DFT results

At the SevenNet-0 (machine-learned potential) level, a (10-10)-oriented N3 Nb1 Ta2 surface (No. 189) (film 4.5 angstroms in thickness) shows a surface energy of 1.91 J/m2.
At the PBE level, a (100)-oriented Cd2 Hg3 Se2 Te3 surface (No. 44) (film 9.0 angstroms in thickness) (remark: doubtful: it includes the strain energy of another functional's geometry) shows a surface energy of 0.12 J/m2.
At the PBEsol level, the (111) surface of L12 Ni3Fe (Pm-3m) (8.1 Å film) shows a surface energy of 2.38 J/m2.
At the PBE level, a (11-20)-oriented Cs2 F1 H1 surface (No. 166) (film 8.8 angstroms in thickness) shows a surface energy of 0.19 J/m2.
According to PBE, the (100) surface of Hf2TaC3 (C2/m) (6.8 Å film) (remark: doubtful: it includes the strain energy of another functional's geometry) has a surface energy of 1.70 J/m2.
According to PBEsol, a (010)-oriented Bi1 Sb1 Se4 Tl2 surface (No. 12) (film 6.3 angstroms in thickness) has a surface energy of 0.53 J/m2.
According to PBEsol, the (001) surface of rock-salt SnAs (Fm-3m) (11.4 Å film) (remark: doubtful) has a surface energy of 0.49 J/m2.
At the SevenNet-0+D3(BJ) (machine-learned potential) level, a (0001)-oriented Mo3 Na1 S3 surface (No. 176) (film 6.6 angstroms in thickness) shows a surface energy of 1.27 J/m2.